* monoclinic Cu2GeS3: PBEsol formation energy -0.37 eV/atom [experiment: formation enthalpy -213.7 kJ/mol, or -0.3691 eV/atom (298 K, EMF)]
* tetragonal Au2AgN (P4/mmm, no. 123), biaxially strained by -0.5% in the (001) plane: PBEsol lowest optical phonon at the zone centre (negative if imaginary) -34.49 cm⁻¹
* CoGa2 (P4/mmm): PET-OMat-S (machine-learned potential) formation energy -0.22 eV/atom
* trigonal GaInP2 (P3m1, no. 156): PBE formation energy -0.28 eV/atom
* tetragonal GaBP2 (P-4m2, no. 115): WC calculated band gap 0.23 eV
* GaAlN2 (R3m), +2.25% shear strain between [11-20] and [1-100]: PBEsol (remark: without LO-TO splitting) highest zone-center phonon 707 cm-1
* rhombohedral AlGa6As7 (R3m, no. 160), ε = +3% along [1-100], all other strain components zero: PBEsol energy relative to the unstrained cell 7.852 meV/atom, uniaxial stress, positive in tension 3.752 GPa
* monoclinic V3MoS8 (C2/m, no. 12): PBEsol calculated band gap 0.00 eV
* monoclinic NiCo3Si4 (P21, no. 4), biaxially strained by +4.5% in the (100) plane: PBE (remark: doubtful: the average over energy may be far from the value at the Fermi level itself, and can even change the other way) density of states within about 0.4 eV of the Fermi level 0.407 states/eV per atom
* orthorhombic CrNa2O4 (Cmcm, no. 63): PBEsol calculated band gap 2.81 eV
* CsRbCl8 (Pc), +0.75% biaxial strain in the (100) plane: PBE lattice constant a 9.339 Å, lattice constant b 7.630 Å, density 2.430 g/cm³, mean distance to the nearest neighbour 2.487 Å, shortest distance from Cs to its first shell of neighbours 3.496 Å, strain normal to the (100) plane -0.948 %
* InGa2Al3N6 (P3m1), -1% uniaxial strain along [0001]: PET-OMat-S (machine-learned potential) energy relative to the unstrained cell 1.162 meV/atom, uniaxial stress, positive in tension -3.067 GPa